DFT results

argutite (GeO2), germanium-site copper (CuGe), charge 0, spin 3/2, about Cs symmetry, nucleus: Ge with 6 O at 1.82 to 1.97 Å, 2.95 Å from the atom with the most spin
functional: r2SCAN on HSE06 geometries
⁷³Ge quadrupolar coupling constant: 20.1 MHz
local spin population from Voronoi analysis: -0.008 electrons